1. baddeleyite-type hafnium oxide, Al_{Hf}-N_{O}, charge +1, spin 1/2, on the O site with 3 Hf at a mean 2.08 Å, about C1 symmetry, nucleus: Hf with 7 O at 2.03 to 2.27 Å, 4.38 Å from the atom with the most spin: r²SCAN on HSE06 geometries (remark: this charge is never the stable one; the isotropic part lacks core polarization) isotropic component of the ¹⁷⁷Hf hyperfine tensor 4.40 MHz, b(¹⁷⁷Hf) in A∥ = a + 2b 0.42 MHz